YZrCN (space group P4/mmm), (110) surface; PET-MAD, on structures that it relaxed and DFT didn't (remark: on (110), with the saddle 0.05 eV below the gas); barrier to splitting gaseous NH3 by a learned potential, which relaxed the structures 0.00 eV